Compound & Symmetry & Theory & Remark & Formation enthalpy [eV atom⁻¹] \\
\hline
HfGeN₂O & Cc & MACE-MPA-0 (machine-learned potential) & - & -1.31 \\
Lu₂ZrTiO₇ & Imma & DFT-r2SCAN & - & -3.70 \\
TaNiGe & Pnma & DFT (LDA) & doubtful: it includes the strain energy of another functional's geometry & -0.47 \\
AgAlSSe & Cc & rMS-RPBEl & - & -0.63 \\
W₂O₃I₄ & C2/m & r²SCAN+rVV10 & - & -1.33 \\
Zr₄N₄AtI₃ & Fmm2 & r²SCAN+rVV10 & doubtful: it includes the strain energy of another functional's geometry & -1.79 \\
TiRh₅Ga₄ & P4/mmm & DFT-r2SCAN & - & -0.76 \\
YScAlInN₄ & Cm & AM05 & doubtful: it includes the strain energy of another functional's geometry & -1.04 \\
PuB₂C & R-3m & DFT (LDA) & doubtful: it includes the strain energy of another functional's geometry & -0.43 \\
Hf2Ni2BiSb & C2/m & rVV10 & - & -0.37 \\
ordered PdIn₀.₅Ga₀.₅ & P4/mmm & DFT-HSE06 & doubtful: it includes the strain energy of another functional's geometry & -0.73 \\
NbVSi & Pnma & DFT-HSE06 & doubtful: it includes the strain energy of another functional's geometry & -0.81 \\
Pt₅Ag & Cmmm & DFT-r2SCAN & - & 0.01 \\
ordered Mg₀.₅Cd₀.₅Te₀.₅Se₀.₅ & Cc & SCAN+rVV10 & doubtful: it includes the strain energy of another functional's geometry & -0.87 \\
Ca₂PdAu & Fm-3m & DFT (LDA) & doubtful: it includes the strain energy of another functional's geometry & -0.72 \\
BaLaAu₄ & I-4m2 & MS1 & doubtful: it includes the strain energy of another functional's geometry & -0.77 \\
Rb₂NbCl₄Br₂ & I4/mmm & vdW-DF-cx & - & -2.02 \\
ordered CdPbP₁.₅Sb₀.₅ & C2 & PET-MAD-S 1.6 (machine-learned potential) & - & 0.03 \\
YInBi2 & P4/mmm & OFR2 & doubtful: it includes the strain energy of another functional's geometry & -0.45 \\
Y₃CuAl₃Si₂ & P-62m & PET-OMAD-S (machine-learned potential) & - & -0.70 \\
MgHfPt2SbAs & Fdd2 & LAK & doubtful: it includes the strain energy of another functional's geometry & -0.89 \\
W₃GaAl₃Ge₂ & C2 & r²SCAN+SOC & doubtful: it includes the strain energy of another functional's geometry & -0.05 \\
MgNb₃O₈ & Cm & DFT-PBEsol & - & -2.71 \\
PdZrAs₂ & P4/nmm & DFT-HSE06 & doubtful: it includes the strain energy of another functional's geometry & -0.90 \\